r2SCAN+rVV10 run on tetragonal P4mm PbTiO3(001) slab between two Ni-terminated NiAl(001) contacts held at the same potential, 16 cation planes thick, ending in TiO2 below and PbO above, CsCl-type NiAl strained to fit the film, abrupt single-domain model, polarized away from the top interface (remark: not checked against measurements) finished: perpendicular strain ε⊥ at the centre of the film, measured from bulk with the same in-plane lattice = -3.1 %, mean out-of-plane polar cation–anion off-centring in the bulk material = 0.41 angstrom